{"formula": "MgZnO2", "sg": "#26", "case": "Cr_Zn defect, ordered alloy", "xc": "r2SCAN with HSE06 band edges", "remark": "less sure for a partly filled d or f shell; the host's gap may be too narrow; this method missed its lab check", "transition level above valence band (+1/0) [eV]": 3.54, "transition level below conduction band (+1/0) [eV]": 0.32}
{"formula": "MgO", "sg": "Fm-3m", "case": "Pd on Mg's site, net spin 1 μB at charge -1 and 0 μB at charge -2", "xc": "HISS", "mass-weighted displacement ΔQ between the charge states (-1/-2) [amu^½ Å]": 2.60, "largest displacement of an atom between the charge states (-1/-2) [Å]": 0.19}